crystal  symmetry  system  functional  remark  work function [eV]
RhPt2Zn (100)  I4/mmm, No. 139  t_film = 3.8 Å  WC  -  5.19
Au3InSb2 (110)  I4/mmm, No. 139  t_film = 8.4 Å  GGA-PBEsol  -  4.41
Sc4AgZn (101)  P4/mmm, No. 123  t_film = 9.4 Å  HSE  -  3.09
Mo2SSe2Te  -  neutral Mo vacancy defect (Vac_Mo) (next to 2 S, 2 Se and 2 Te) in a sheet, supercell of 36 atoms  GGA-PBEsol  doubtful  4.54
Nb2WMo  -  (110) slab, ≈9 Å thick, Mo → Cu substitution at the outermost Mo sites  r²SCAN  -  4.34
Sc3RhAl3Si2 (10-10)  P-62m, No. 189  t_film = 17.1 Å  r²SCAN  -  3.46
IrIn3  Cmcm  (010) surface, 9.6 Å film  optB88-vdW  -  4.19
Ti4GeSi (101)  P4/mcc, No. 124  t_film = 9.6 Å  N12  -  3.37